Calculated properties

[BLYP+D3(BJ)] Ag2SeO4 (Fddd), (001) surface, 6.3 Å film: electron affinity = 5.09 eV